{"formula": "β-Si3N4(0001) with 6.0 NH2 and 6.0 NH per nm²", "case": "band of the bend of NH bonded to two Si (mixed with the antisymmetric Si-N stretch of NH bonded to two Si; the 2nd highest in wavenumber of 3 such; one mode per cell) at the reacting site before the step N-HfCl3* + NH3 → N-HfCl2(NH2)* + HCl (earlier: HfCl4 binds at N-H and loses Cl as HCl), 1.5 nm² cell", "xc": "PBEsol", "remark": "such values missed their lab check in r2SCAN+rVV10", "harmonic normal-mode frequency [cm⁻¹]": 1120}